cubic NaF(100)/tetragonal CuAlS$_{2}$(101)
functional: r²SCAN+rVV10
work of separation: 0.582 J/m2
shortest nearest-neighbour distance across the interface: 1.73 Å
dipole potential step across the interface: -2.47 eV